DFT results

According to DFT (r2SCAN), MgHf4N5 (Immm) has a density of states within about 0.2 eV of the Fermi level of 0.208 states/eV per atom, a shear modulus (Hill average) of 181.6 GPa, a Young's modulus (Hill average) of 440.2 GPa, a Poisson's ratio (Hill average) of 0.212, a longitudinal speed of sound in a polycrystal of 6.489 km/s and a transverse speed of sound in a polycrystal of 3.921 km/s.
At the mBEEF level, Fe3MnP4 (Pmm2, No. 25) shows a density of states within about 0.2 eV of the Fermi level of 0.664 states/eV per atom.
At the DFT (PBEsol) level, Ni2ZrSi2 (I4/mmm, No. 139) (+4.5% shear strain between [100] and [001]) shows a density of states within about 0.2 eV of the Fermi level of 0.578 states/eV per atom, an energy relative to the unstrained cell of 8.721 meV/atom and a shear stress of 4.625 GPa.
At the r2SCAN+SOC level, AlZn4Au5 (P4/mmm, No. 123) (on the lattice of Pd5Zn4Al) shows a density of states within about 0.2 eV of the Fermi level of 0.214 states/eV per atom.